Computed values

Crystal & System & Method & Remark & ΔE‡ for 10 Å migration from the lowest-energy site [eV] \\
\hline
one excess Sc atom in hydrogenated a-SiCN at 39 at.% H & charge +1, mean over cells & HSE06 on r2SCAN geometries & not checked against measurements; the glass is a bond-switching model; an electronic state is unsure & 4.00 \\
Ru interstitial in a-Si$_4$O$_5$N$_2$ & charge +1, mean over cells & r2SCAN+rVV10 on r2SCAN geometries & not checked against measurements; a learned potential made the glass & 2.15 \\
a-SiOₓ with x = 1.5 and one extra Zn atom & charge 0, mean over cells & r2SCAN+rVV10 on r2SCAN geometries & not checked against measurements; the glass is a bond-switching model & 1.26 \\
an extra Na atom in amorphous SiO2 of ordinary density, built by bond switching & charge +1, mean over cells & r2SCAN+rVV10 on r2SCAN geometries & not checked against measurements; the glass is a bond-switching model & 0.44 \\
Sb_i in a-SiN:H ([H] = 20 at.%) & charge 0, mean over cells & HSE06 on r2SCAN geometries & not checked against measurements; the glass is a bond-switching model; a lower path may be missing & 3.94 \\
an extra Ir atom in amorphous HfO2 & charge 0, mean over cells & r2SCAN & not checked against measurements; a learned potential made the glass; a lower path may be missing & 3.06 \\
extra ruthenium atom in organosilicate glass (SiCOH) with one methyl group per three Si & charge 0, mean over cells & r2SCAN & not checked against measurements; the glass is a bond-switching model; a saddle is unconfirmed; a lower path may be missing & 2.36 \\
Rh interstitial in a-HfSiO$_4$ & charge +1, mean over cells & PBEsol on r2SCAN geometries & not checked against measurements; a learned potential made the glass & 1.10 \\
Cu interstitial in a-SrTiO$_3$ & charge +1, mean over cells & r2SCAN & not checked against measurements; a learned potential made the glass & 1.44 \\
Cu interstitial in a-ZrO$_2$ & charge +1, mean over cells & PBEsol on r2SCAN geometries & not checked against measurements; a learned potential made the glass & 1.89 \\
Na interstitial in a-La$_2$Si$_2$O$_7$ & charge +1, mean over cells & r2SCAN & not checked against measurements; a learned potential made the glass & 1.89 \\
Cu interstitial in a-SiO$_2$ & charge 0, mean over cells & DD-PBE0 on r2SCAN geometries & not checked against measurements; a learned potential made the glass & 0.55 \\
an extra Ru atom in amorphous ZrO2 & charge 0, mean over cells & DD-PBE0 on r2SCAN geometries & not checked against measurements; a learned potential made the glass; an electronic state is unsure & 2.53 \\
an extra Mg atom in amorphous SiO2 & charge +2, mean over cells & DD-PBE0 on r2SCAN geometries & not checked against measurements; a learned potential made the glass & 1.34 \\
single Mo impurity in porous organosilicate glass (SiCOH) with methyl groups numbering two-thirds of the Si atoms & charge +1, mean over cells & HSE06 on r2SCAN geometries & not checked against measurements; the glass is a bond-switching model; an electronic state is unsure; a saddle is unconfirmed; a lower path may be missing & 2.30 \\
Mg interstitial in a-Ta$_2$O$_5$ & charge +2, mean over cells & DD-PBE0 on r2SCAN geometries & not checked against measurements; a learned potential made the glass & 1.74 \\
an extra Ga atom in hydrogenated amorphous silicon carbide (SiC:H) with 42% H & charge 0, mean over cells & PBEsol on r2SCAN geometries & not checked against measurements; the glass is a bond-switching model; charge or spin leaves the guest in some cells & 1.95 \\
an extra Mo atom in amorphous InGaZnO4 & charge +5, mean over cells & r2SCAN & not checked against measurements; a learned potential made the glass; charge or spin leaves the guest in some cells; a saddle is unconfirmed; a lower path may be missing & 6.92 \\
one excess Ru atom in hydrogenated a-SiCN at 39 at.% H & charge 0, mean over cells & HSE06 on r2SCAN geometries & not checked against measurements; the glass is a bond-switching model; an electronic state is unsure; a saddle is unconfirmed; a lower path may be missing & 3.43 \\
Al interstitial in a-TeO$_2$ & charge +3, mean over cells & HSE06 on r2SCAN geometries & not checked against measurements; a learned potential made the glass; a saddle is unconfirmed; a lower path may be missing & 3.01 \\
Cu interstitial in a-TeO$_2$ & charge +1, mean over cells & r2SCAN & not checked against measurements; a learned potential made the glass & 0.94 \\
interstitially incorporated Co in H-containing amorphous SiOCN (11% H) & charge +1, mean over cells & HSE06 on r2SCAN geometries & not checked against measurements; the glass is a bond-switching model & 0.98 \\
extra Mg atom in amorphous sp²-bonded BN & charge 0, mean over cells & PBEsol on r2SCAN geometries & not checked against measurements; the glass is a bond-switching model; may be too low, as a lower state was found & 2.40 \\
Ru interstitial in a-GeSe$_2$ & charge 0, mean over cells & HSE06 on r2SCAN geometries & not checked against measurements; a learned potential made the glass; a saddle is unconfirmed; the guest binds to a flaw of the glass in some cells; an electronic state is unsure; a lower path may be missing & 3.52 \\
Al interstitial in a-HfSiO$_4$ & charge +3, mean over cells & DD-PBE0 on r2SCAN geometries & not checked against measurements; a learned potential made the glass & 3.34 \\
Zn interstitial in a-In$_2$O$_3$ & charge +2, mean over cells & DD-PBE0 on r2SCAN geometries & not checked against measurements; a learned potential made the glass; a lower path may be missing & 1.93 \\
one excess Co atom in hydrogenated a-SiCN at 39 at.% H & charge +1, mean over cells & DD-PBE0 on r2SCAN geometries & not checked against measurements; the glass is a bond-switching model & 1.60 \\
Sb interstitial in a-SiO$_2$ & charge 0, mean over cells & PBEsol on r2SCAN geometries & not checked against measurements; a learned potential made the glass & 1.46 \\
Cu interstitial in a-Si$_3$N$_4$ & charge +1, mean over cells & HSE06 on r2SCAN geometries & not checked against measurements; a learned potential made the glass; the guest binds to a flaw of the glass in some cells & 2.52 \\
extra Ru atom in borophosphosilicate glass at a 3:2:14 ratio of B to P to Si & charge 0, mean over cells & PBEsol on r2SCAN geometries & not checked against measurements; the glass is a bond-switching model; an electronic state is unsure & 1.83 \\
Na interstitial in a-Al$_3$O$_3$N & charge +1, mean over cells & r2SCAN+rVV10 on r2SCAN geometries & not checked against measurements; a learned potential made the glass; a lower path may be missing & 2.90 \\
an extra Mo atom in organosilicate glass (SiCOH) with one methyl group to three Si & charge +1, mean over cells & r2SCAN & not checked against measurements; the glass is a bond-switching model & 0.73 \\